DFT results

transition-state theory with Eckart tunneling on PBE0-D3(BJ)//ωB97X-D3(BJ) predicts that the gas-phase formation of WH(O)2Cl and GeH3Cl from WO2Cl2 and GeH4 via ligand exchange (remark: not checked against measurements) has a log10 rate constant (cm3 molecule-1 s-1, 100 °C, high-P limit) of -29.3, a log10 rate constant (cm3 molecule-1 s-1, 200 °C, high-P limit) of -25.9, a log10 rate constant (cm3 molecule-1 s-1, 300 °C, high-P limit) of -23.7 and a log10 rate constant (cm3 molecule-1 s-1, 400 °C, high-P limit) of -22.1.
HISS predicts that a Si vacancy near the interface of SiO2 on Si0.5Ge0.5(001) strained to Si (7.9 Å into the Si0.5Ge0.5 from interface 1, at a site bonded to 2 Ge + 2 Si) (remark: one site in one model; the same calculation in HSE06 missed its lab check) has a thermodynamic charge-state transition energy (0/-1) from the valence band top of Si0.5Ge0.5 of 0.47 eV and a thermodynamic charge-state transition energy (-1/-2) from the valence band top of Si0.5Ge0.5 of 0.78 eV.
r²SCAN predicts that a self-supporting film (orientation (101), thickness 0.75 nm) of CuAl2 (space group I4/mcm, #140) (12-atomic-layer slab, Al-terminated on both sides, unrelaxed spacing of 0.34 Å to the subsurface Cu layer, ordered Cl adlayer (4.3 atoms/nm²) on the top surface, T = 300 K, transport along [1-1-1], projected onto atomic spheres) has a fraction of the ballistic conductance carried by layer 6 from the top (Al) of 5.9 %, a fraction of the ballistic conductance carried by layer 7 from the top (Al) of 4.5 %, a fraction of the ballistic conductance carried by layer 8 from the top (Cu) of 14.7 %, a fraction of the ballistic conductance carried by layer 9 from the top (Al) of 5.1 %, a fraction of the ballistic conductance carried by layer 10 from the top (Al) of 4.8 % and a fraction of the ballistic conductance carried by layer 11 from the top (Cu) of 14.2 %.
r²SCAN predicts that a complex of a missing In atom and Si at the In position in c-In2O3 (charge -2, C1 symmetry, local vibrational mode: the 4th highest of 4) has a fraction of the mode's kinetic energy on an O atom 1.68 Å from the defect's Si (largest fraction among 3 such atoms) of 0.31, a KE(O)/KE(mode) for O at 1.68 Å from defect Si (2nd highest ratio of 3 such atoms) of 0.30, a mode kinetic energy fraction on the defect Si of 0.23, a proportion of the vibrational mode's kinetic energy carried by an O neighbour 1.68 Å away from the Si of the defect (3rd greatest share of 3 such neighbours) of 0.06 and an angle between ⟨110⟩ and the displacement of the defect Si atom of 20 degrees.